We ran r2SCAN+U on CuBaO<sub>2</sub> (space group P6/mmm) and found that its E<sub>form</sub> is -1.63 eV atom⁻¹.
When Ca5CAs2 (space group P21/c) is calculated with r²SCAN, the E<sub>form</sub> is -0.89 eV atom⁻¹.
When Sc<sub>2</sub>CuTe<sub>2</sub>F<sub>4</sub> (space group Amm2) is calculated with r2SCAN+rVV10, the E<sub>form</sub> is -2.68 eV atom⁻¹.
We ran r2SCAN+rVV10 on VTi<sub>2</sub>SiP<sub>5</sub> (space group P2<sub>1</sub>2<sub>1</sub>2<sub>1</sub>) and found that its E<sub>form</sub> is -0.80 eV atom⁻¹.
We ran r²SCAN on HfMn<sub>2</sub>Se<sub>4</sub> (space group Cmmm) and found that its E<sub>form</sub> is -1.17 eV atom⁻¹.
When Co<sub>2</sub>La<sub>2</sub>S<sub>5</sub> (space group Pnma) is calculated with HSE06+D3, the E<sub>form</sub> is -1.77 eV atom⁻¹.
When Sn<sub>2</sub>Ba (space group P-3m1) is calculated with PBEsol, the E<sub>form</sub> is -0.63 eV atom⁻¹.
When MnTi<sub>6</sub>Ge (space group P-4m2) is calculated with r²SCAN, the E<sub>form</sub> is -0.23 eV atom⁻¹.
When PtAu2O5 (space group P21/m) is calculated with r²SCAN, the E<sub>form</sub> is -0.27 eV atom⁻¹.
When Sc<sub>2</sub>Mn<sub>2</sub>Zn<sub>6</sub>Cd<sub>4</sub>LuTl<sub>3</sub>S<sub>18</sub> (space group P2/m) is calculated with r²SCAN, the E<sub>form</sub> is -1.15 eV atom⁻¹.
When TaN2 (space group P-6m2) is calculated with r²SCAN, the E<sub>form</sub> is -0.56 eV atom⁻¹.
We ran r2SCAN+rVV10 on TaBF<sub>8</sub> (space group C2/m) and found that its E<sub>form</sub> is -3.29 eV atom⁻¹.